First-principles data

[r2SCAN+rVV10] (01-12)-oriented trigonal BaSn2TeSe2 surface [No. 164]: ionisation energy = 4.03 eV
[r2SCAN+U+rVV10] (100)-oriented monoclinic PbBiMn2AlO8 surface [No. 12]: ionisation energy = 4.65 eV
[r²SCAN] (102)-oriented tetragonal LuZnAsO surface [No. 129]: ionisation energy = 3.91 eV
[r²SCAN] (10-3)-oriented monoclinic ZnGaAl2SiN5 surface [No. 4]: ionisation energy = 5.61 eV
[r²SCAN] (114)-oriented tetragonal LiCuZnTe2 surface [No. 115]: ionisation energy = 4.41 eV
[r2SCAN+rVV10] (001)-oriented alpha-SnO surface: ionisation energy = 4.44 eV [lab value: SnO (P4/nmm): ionisation energy 4.65 eV (film, p-type, measured in air, photoelectron spectroscopy in air)]
[r2SCAN+rVV10] SnV2I6 [P-31m], (0001) surface: ionisation energy = 4.99 eV
[r2SCAN+U+rVV10] (001)-oriented orthorhombic CrOCl surface [No. 59]: ionisation energy = 6.78 eV
[r²SCAN] RbNb3Mo2O14 [Imm2], (100) surface: ionisation energy = 6.27 eV
[r²SCAN] (001)-oriented orthorhombic Zn2(NH2)F3 surface [No. 59]: ionisation energy = 6.06 eV
[r²SCAN] (110)-oriented tetragonal GaSnSbO6 surface [No. 102]: ionisation energy = 7.63 eV
[r²SCAN] (310)-oriented monoclinic Li7BiS2 surface [No. 12]: ionisation energy = 3.42 eV